transition-state theory on rev-vdW-DF2//r2SCAN+rVV10 predicts that RuO4 adsorbed on a full inhibitor layer of HCOOH (bound by HCOOH + OH* → CHO2* + H2O; 4.1 per nm²) on amorphous SiO2 with 4.1×10¹⁴ OH/cm² (1.45 nm² supercell) (remark: not checked against measurements; one patch of a glass that a learned potential made; the slab has a lower form; with estimated vibrations) has an Arrhenius Ea for molecular desorption at 250 °C of 0.37 eV, a log10 of the rate constant for non-dissociative desorption in s⁻¹ at 150 °C of 10.9, a log10 of the rate constant for non-dissociative desorption in s⁻¹ at 250 °C of 11.8 and a log10 of the rate constant for non-dissociative desorption in s⁻¹ at 350 °C of 12.4.

transition-state theory on r2SCAN+rVV10 gives dichlorobis(cyclopentadienyl)hafnium adsorbed on a full inhibitor layer of aniline (bound by aniline + OH* → C6H6N* + H2O; 4.2 per nm²) on amorphous HfO2 with 6.7 OH per nm² (1.19 nm² cell, gas at 10 Pa) (remark: not checked against measurements; one patch of a glass that a learned potential made; with estimated vibrations) a log10 θeq of the intact molecule at 250 °C, neglecting reactions of -7.6.

LAK on r2SCAN geometries predicts that an O atom (bonded to 2 In and 1 Ga; 2.77 Å from the defect) at interstitial H (charge -1; as H on metal; nearest metals Ga at 1.6 Å, Zn at 2.0 Å, Ga at 2.8 Å, In at 3.0 Å and Ga at 3.3 Å) in amorphous InGaZnO4 (remark: such values missed their lab check; a learned potential made the glass; usually not the lowest form at this charge; includes a lasting rearrangement of the glass) has a ¹⁷O quadrupole coupling C_Q (eQV_zz/h) of 3.92 MHz.

r2SCAN + defect scattering theory predicts that Al2 Cu1 (I4/mcm) (remark: not checked against measurements) has an off-stoichiometry residual resistivity coefficient per at.% Cu excess, for Cu atoms occupying Al sites at low defect concentration of 2.60 μΩ·cm and an off-stoichiometry residual resistivity coefficient per at.% Al excess, for Al atoms occupying Cu sites at low defect concentration of 1.45 μΩ·cm.

LAK + Landauer transport gives the (121) twin interface in MnP-type NiSi (remark: the same calculation in r2SCAN missed its lab check on pure metals' clean boundaries) a specific resistance of 1.69 fΩ m², a mean reflection coefficient for electrons of 49.8 % and a ballistic Landauer conductance per unit area of 0.2953 ×10¹⁵ S/m².

transition-state theory on rev-vdW-DF2//r2SCAN+rVV10 gives the reaction [C4H9S]* + Hf(NMe2)4 → NMe2* + [C4H9S]Hf(NMe2)3 (Hf(NMe2)4 = tetrakis(dimethylamido)hafnium) at a full inhibitor layer of butanethiol (bound by BuSH → C4H9S* + ½ H2; 5.7 per nm²), less one molecule per cell, on clean ruthenium (0001) surface (supercell area 1.57 nm², p_gas = 10 Pa) (remark: not checked against measurements; from a constrained structure, not a true saddle; with estimated vibrations) a log10 of the rate constant from the adsorbed state in s⁻¹ at 250 °C of -38.1.

r2SCAN+rVV10 gives the band of the antisymmetric deformation of CH3 bonded to O (mixed with the antisymmetric deformation of CH3 bonded to C; 2 modes per cell) at the reacting site after the step N-H* + Hf(MeCp)2Me(OMe) → N-Hf(MeCp)2(OMe)* + CH4 on (0001) surface of β-Si3N4 bearing 6.0 NH2 and 6.0 NH per square nanometer (cell area 1.5 nm²) (remark: the product may have lower forms) a share of the assigned vibration in the band of 47 %.

DFT-r2SCAN predicts that Mn incorporated on the Al sublattice in α-Al2O3 (defect charge +1, spin magnetic moment 3 μB) has a distance of the manganese atom from its nominal lattice position of 0.06 angstrom.

rev-vdW-DF2 predicts that Co(iPr-amd)2 adsorbed on Si-terminated CoSi2(111) (iPr-amd: N,N'-diisopropylacetamidinate) (remark: this method missed its lab check on binding energies) has a G_ads (harmonic), 10 Pa, 200 °C of -0.80 eV, a G_ads (harmonic), 10 Pa, 300 °C of -0.42 eV and a G_ads (harmonic), 10 Pa, 400 °C of -0.05 eV.

transition-state theory on rev-vdW-DF2//r2SCAN+rVV10 gives the reaction SiCl2(g) + H* → SiHCl2* (insertion in a surface bond) at a surface Si atom at a step's edge on step-and-terrace 4H-SiC(000-1) surface, H-covered, with a step height of one bilayer (2.62 nm² surface cell) (remark: not checked against measurements) a common logarithm of the barrier-crossing frequency per free site, in s⁻¹, from the gas at 1 Torr and 1100 °C of 0.3, a common logarithm of the barrier-crossing frequency per free site, in s⁻¹, from the gas at 1 Torr and 1350 °C of 0.6, a common logarithm of the barrier-crossing frequency per free site, in s⁻¹, from the gas at 1 Torr and 1600 °C of 0.8, a lg(k/s⁻¹), adsorbed state → TS, at 1100 °C of 8.7, a lg(k/s⁻¹), adsorbed state → TS, at 1350 °C of 9.3 and a lg(k/s⁻¹), adsorbed state → TS, at 1600 °C of 9.7.

PBE0-D3(BJ)/SMD//B3LYP-D4 with no outer waters and a literature proton hydration energy predicts that the solution-phase equilibrium [Zr(OH)5(H2O)]⁻ ⇄ [Zr(OH)6]²⁻ + H⁺ (solvent: water) (remark: the same calculation in ωB97M-V/SMD missed its lab check; the method's mean absolute error on like measurements is 4.1 log units) has a pK_a at 25 °C of 16.3.

DFT-HSE06 predicts that an O atom (bonded to 2 Zn at 1.92 to 2.04 Å and 1 In at 2.04 Å; 6.6 Å into the amorphous InGaZn4O7 from the interface) in a stack of a-Al2O3/a-InGaZn4O7 stack (remark: one small model of the interface) has a ground-state IAO charge of O of -1.19 e.